DFT-HSE06 gives the As_Si-N_C associate in 4H-silicon carbide (4H polytype, charge +1, spin 1/2, on the hexagonal site of C and the quasi-cubic site of Si, about Cs symmetry, nucleus: C with 4 Si at 1.88 to 1.89 Å, 4.69 Å from the atom with the most spin) an isotropic ¹³C hyperfine coupling a of 14.1 MHz, an axial ¹³C hyperfine coupling b (A∥ = a + 2b) of 1.64 MHz, a net spin on the atom (in its Voronoi cell) of 0.016 electrons, a net s spin on the atom (in its PAW sphere) of 0.002 electrons and a net p spin on the atom (in its PAW sphere) of 0.009 electrons.